Computed values

NiTi3N [Cmcm, orthorhombic] by r2SCAN -> mean atomic volume 13 A^3/atom
CaBi2O4 [C2/m] by r2SCAN+rVV10 -> magnetic moment per atom 0.0 μB per atom
Ti4CoIr [P42/mmc] by r2SCAN -> ΔEf -0.4 eV atom⁻¹
SrNa2Si4 [I-42m, tetragonal] by r2SCAN -> ΔEf -0.1 eV atom⁻¹
WZn3O6 [Pbca, orthorhombic] by r2SCAN -> magnetic moment per atom 0.0 μB per atom
FeCuLa2O6 [P21/c, monoclinic] by HSE06 -> magnetic moment per atom 0.3 μB per atom
Cu5O4F [P21, monoclinic] by r2SCAN -> site magnetic moment (max.) 0.62 μB, magnetization 0.00 T, energy by which FM order is favored over the best competing order -29 meV per magnetic atom
AlCo2Fe4Mg4Ge6 [Cmm2, orthorhombic] by r2SCAN -> magnetic moment per atom 0.0 μB per atom